Computed values

Formula	Functional	Remark	Result
single Cd adatom on a free-standing pristine 1T-PtSe₂ monolayer	rev-vdW-DF2 on r²SCAN+rVV10 geometries	not checked against measurements	penetration barrier through the sheet from the landing site 2.10 eV
one F atom on free-standing pristine monolayer h-BN	r²SCAN+rVV10	r2SCAN+rVV10 missed the one such barrier measured; bonds of the sheet break open; the atom probably desorbs more easily than it passes	penetration barrier through the sheet from the landing site 5.32 eV
one Mo atom on free-standing monolayer 1H-MoS2 with Re in place of one Mo	HSE06+rVV10 on r²SCAN+rVV10 geometries	not checked against measurements; a trap on the path costs more to leave; assumes that the spin changes freely	penetration barrier through the sheet from the landing site 1.05 eV
single Nb atom on suspended graphene with a hexavacancy (one C6 ring missing) whose 6 rim atoms are each saturated with one H	r²SCAN+rVV10	not checked against measurements; the highest hop lies on one face, not in the crossing; assumes that the spin changes freely	penetration barrier through the sheet from the landing site 1.27 eV
lone platinum adatom on suspended monolayer 1H-MoS₂ with a molybdenum monovacancy	RPBE on r²SCAN+rVV10 geometries	not checked against measurements; a trap on the path costs more to leave; leaving the opening costs more	penetration barrier through the sheet from the landing site 0.00 eV
one Ti atom on a free-standing pristine MoSe₂ monolayer with the trigonal prismatic 1H structure	rev-vdW-DF2 on r²SCAN+rVV10 geometries	not checked against measurements; a trap on the path costs more to leave; assumes that the spin changes freely	penetration barrier through the sheet from the landing site 0.50 eV
one Ir atom on a free-standing pristine MoTe₂ monolayer with the trigonal prismatic 1H structure	RPBE on r²SCAN+rVV10 geometries	not checked against measurements; a trap on the path costs more to leave	penetration barrier through the sheet from the landing site 0.36 eV
single Cr atom on suspended graphene with a hexavacancy (one C6 ring missing) whose 6 rim atoms are each saturated with one F	RPBE on r²SCAN+rVV10 geometries	not checked against measurements; a trap on the path costs more to leave	penetration barrier through the sheet from the landing site 0.55 eV
Mn adatom on a free-standing 1T-PtS₂ monolayer with a nearest-neighbour S divacancy across the layer, one vacancy in the top and one in the bottom face	r²SCAN+rVV10	not checked against measurements; the empty opening is metastable; a trap on the path costs more to leave; leaving the opening costs more	penetration barrier through the sheet from the landing site 1.01 eV
single Y adatom on a free-standing pristine 1T-PtS₂ monolayer	rev-vdW-DF2 on r²SCAN+rVV10 geometries	not checked against measurements; a trap on the path costs more to leave	penetration barrier through the sheet from the landing site 1.33 eV
one Y atom on a free-standing pristine WS₂ monolayer with the trigonal prismatic 1H structure	r²SCAN+rVV10	not checked against measurements; assumes that the spin changes freely	penetration barrier through the sheet from the landing site 5.40 eV
one O atom on free-standing monolayer 1H-MoS2 with O in place of one S of the upper face	HSE06-D3(BJ) on r²SCAN+rVV10 geometries	r2SCAN+rVV10 missed the one such barrier measured; bonds of the sheet break open; the atom probably desorbs more easily than it passes; changing places with one of the sheet's atoms may be far easier; partly strain, at r2SCAN+rVV10's lattice constant	barrier to pass through the sheet from where it lands (from above) 3.95 eV; barrier to pass through the sheet from where it lands (from below) 3.99 eV